Computed values

compound & system & theory & remark & ground-state spin multiplicity \\
\hline
gaseous W(CO)5(NH3) & - & ωB97M-V//PBE0-D3(BJ) & - & 1 \\
gaseous Co(acac)2⁻ & anion of: bis(acetylacetonato)cobalt & ωB97M-V//ωB97X-D3(BJ) & a ground state's spin is unsure & 3 \\
gaseous Bi(NMe2)2⁻ & anion of: bis(dimethylamido)bismuth & ωB97M-V//ωB97X-D3(BJ) & - & 1 \\
gaseous Ta(SH)4⁺ & cation of: tetrakis(sulfanyl)tantalum & ωB97M-V//ωB97X-D3(BJ) & - & 1 \\
gaseous SeS⁺ & cation of: selenium monosulfide & ωB97M-V//ωB97X-D3(BJ) & - & 2 \\
gaseous Ru(CO)4(NMe3) & - & ωB97M-V//PBE0-D3(BJ) & - & 1 \\
gaseous RuI & - & ωB97M-V//PBE0-D3(BJ) & spin-orbit coupling is treated only roughly & 4 \\
gaseous Mo(C2H5)Cl4 & - & ωB97M-V//ωB97X-D3(BJ) & - & 2 \\
gaseous W(OMe)4⁻ & anion of: tetramethoxotungsten & ωB97M-V//ωB97X-D3(BJ) & - & 2 \\
gaseous Co(acac)Cl & acac: acetylacetonate & ωB97M-V//ωB97X-D3(BJ) & - & 4 \\
gaseous Al(OSiH3) & name: (siloxo)aluminium & ωB97M-V//ωB97X-D3(BJ) & - & 1 \\
gaseous W(PF3)3⁺ & cation of: tris(trifluorophosphine)tungsten & ωB97M-V//ωB97X-D3(BJ) & - & 2 \\
gaseous AlI2⁺ & cation of: aluminium diiodide & ωB97M-V//ωB97X-D3(BJ) & - & 1 \\
gaseous AlH(NH3) & name: amminehydridoaluminium & ωB97M-V//ωB97X-D3(BJ) & - & 1 \\
gaseous FCN & name: cyanogen fluoride & ωB97M-V//ωB97X-D3(BJ) & - & 1 \\
gaseous Mo(EtCp)⁻ & anion of: (ethylcyclopentadienyl)molybdenum & ωB97M-V//ωB97X-D3(BJ) & - & 7 \\